PBEsol gives CaLaTi4Ir6 (space group I4/mmm) an E_f of -0.72 eV/atom.